| compound | space group | system | method | remark | result | experimental value |
|---|---|---|---|---|---|---|
| RbO | Immm | (100) surface, 8.3 Å film | r2SCAN | - | ⟨d_NN⟩ 2.125 angstrom; geometric slab thickness excluding atomic radii 6.240 angstrom; minimum interatomic distance 1.517 angstrom | - |
| (100)-oriented SnHfO4 surface | Cmmm | 3.4 Å film | PBE | - | surface formation energy 1.49 J m⁻² | - |
| NbWTe4 | - | V_Te^0 (next to 1 Nb and 2 W) in a sheet, 36-atom cell, from the pure elements | PBEsol | - | E_form 2.12 eV | - |
| SrHfTaNbO8 | Cm | - | PBEsol | - | V/N 13.8 Å³/atom | - |
| Zn3GeO4 | R3m | - | rSCAN | doubtful: the cell's symmetry or starting geometry may have kept it from a lower structure | theoretical largest spacing between adjacent energy levels near the Fermi level 0.558 eV; theoretical energy gap between occupied and unoccupied states 0.558 eV | - |
| alpha-SnSe | - | two-dimensional (2D) nanosheet, 3 layers | optB86b-vdW | - | cleaving energy 0.55 J m⁻² | - |
| Pt | Fm-3m | (001) surface, 5.9 Å film | r2SCAN+SOC | - | surface formation energy 2.09 J m⁻² | Pt (Fm-3m): mean surface energy 2.28 J/m² (at the melting point) |
| TiGeO4 | Cmmm | In substituting for Ge, 1 in 4 | r2SCAN | - | substitution energy 2.23 eV | - |
| 1T-ZrTe2 | P-3m1 | Bi_Te, 1 in 18 | LDA | doubtful: it includes the strain energy of another functional's geometry | substitution energy 1.28 eV | - |
| GaIn2Se2S | Cm | - | PET-OMat-S+D3(BJ) (machine-learned potential) | - | V/N 26.8 Å³/atom | - |
| (110)-oriented GeSe2 surface | I-42d | 12.9 Å film | HSEsol | - | ionization potential 6.86 eV | - |
| CdHgTe2 | - | (11-20) film, about 7 Å thick ({110} on the underlying cubic axes), with Se for the outermost Te | PBEsol | - | theoretical direct gap E_g,dir 0.774 eV | - |